According to HSE, TaCo$_4$Al$_5$(110) surface (space group P4/mmm, #123) (t$_{film}$ = 4.0 Å) has a density of states within about 0.2 eV of the Fermi level of 0.409 states/eV per atom. At the GGA-PBEsol level, the (110) surface of TaMoN (space group P4/nmm) (4.3 Å film) shows a density of states within about 0.2 eV of the Fermi level of 0.603 states/eV per atom. According to PBEsol+SOC, CoNiCu$_3$Al$_5$ (space group P4mm, #99) has a density of states within about 0.2 eV of the Fermi level of 0.274 states/eV per atom, a largest spin moment on one atom of 0.506 μB and a largest orbital moment on one atom, in size of 0.016 μB. According to r²SCAN, the (100) surface of Ir2NiO6 (space group P42/mnm) (6.6 Å film) has a density of states within about 0.2 eV of the Fermi level of 0.342 states/eV per atom, a spin polarisation near the Fermi level of -1.84 % and a largest spin moment on one atom of 1.490 μB. At the r2SCAN+rVV10 level, MnNiSe$_2$(10-10) surface (space group P-3m1, #164) (t$_{film}$ = 9.4 Å) shows a density of states within about 0.2 eV of the Fermi level of 0.678 states/eV per atom, a spin polarisation near the Fermi level of -7.81 % and a largest spin moment on one atom of 4.526 μB. At the GGA-PBEsol level, the (0001) surface of La2Pd6B (space group R-3m) (20.5 Å film) shows a density of states within about 0.2 eV of the Fermi level of 0.355 states/eV per atom. At the LDA level, the (110) surface of RhPt3 (space group P4/mmm) (3.9 Å film) shows a density of states within about 0.2 eV of the Fermi level of 1.634 states/eV per atom. At the r2SCAN+SOC level, SrMgZn2Ge2 (space group P-3m1) shows a density of states within about 0.2 eV of the Fermi level of 0.118 states/eV per atom. According to WC, PtNi$_2$CuAl$_2$(110) surface (space group P4mm, #99) (t$_{film}$ = 8.2 Å) has a density of states within about 0.2 eV of the Fermi level of 0.530 states/eV per atom. At the r²SCAN level, LaIr$_2$GeP (space group P4/nmm, #129) shows a density of states within about 0.2 eV of the Fermi level of 0.425 states/eV per atom. According to optB88-vdW, RuIr(10-10) surface (space group P-3m1, #164) (t$_{film}$ = 9.4 Å) has a density of states within about 0.2 eV of the Fermi level of 1.367 states/eV per atom. According to HSE, the (001) surface of PtAu5Cu6 (space group Immm) (11.8 Å film) (remark: doubtful) has a density of states within about 0.2 eV of the Fermi level of 0.192 states/eV per atom.